First-principles data

Calculations on CoB in P6$_{3}$/mmc, no. 194 with PBEsol+DMFT yield a calculated band gap of 0.00 eV. As measured, CoB (Pnma) has a band gap of 0 eV (a metal, no gap).

With DFT-r2SCAN, we obtain for Cs<sub>2</sub>SSe<sub>4</sub>Ta<sub>2</sub>Te in P1 (remark: doubtful: the gap is so narrow that the bands may be crossed or inverted) a calculated band gap of 0.14 eV.